Li₃Y₃HfS₈ [No. 166] / r²SCAN / electron mass (in the ab plane) 0.48 m_e / electron mass (along c) 1.2 m_e
BaSrCu₄Si₂ [No. 187] / r²SCAN / bulk modulus 67 GPa
Ag₃CdCl₈ [No. 12] / HSE / computed band gap 0.84 eV
Ti₂MnCo₅B₂ [No. 127] / r²SCAN / mean Bader basin volume (Ti) 9.1 Å³ / mean Bader basin volume (Mn) 11.0 Å³ / mean Bader basin volume (Co) 12.0 Å³ / mean Bader basin volume (B) 7.9 Å³